Simulation summary

Compound	Symmetry	System	Functional	Remark	Result
palladium fluoride (PdF₄)	Fdd2	under biaxial strain of +0.8% in the (001) plane	r2SCAN	-	static dielectric constant 5.0
MnGaSi	I4/mmm	-	SevenNet-0 (machine-learned potential)	without LO-TO splitting	highest zone-center phonon 328 cm-1